DFT (PBEsol) gives RbHS (rubidium hydrogen sulfide) (Cmcm) (optimized at 3 GPa from a Cmcm starting geometry) a lowest zone-center optical phonon frequency (negative if imaginary) of 55.28 cm-1, an average high-frequency dielectric constant of 3.405 and a static refractive index n(0) averaged over directions of 1.845.